Simulation summary

With r2SCAN+rVV10 on rescaled rev-vdW-DF2 geometries, we obtain for subsurface interstitial O under the Ir(111) surface (the most weakly bound atom of an adsorbed layer of 5.2 O atoms/nm² (3 per cell), with the others left on the surface, most stable site 2.15 to 4.3 Å deep) (remark: the same calculation in rev-vdW-DF2 missed its lab check on pure metals) an energy referenced to oxygen adsorbed on the surface of 3.77 eV.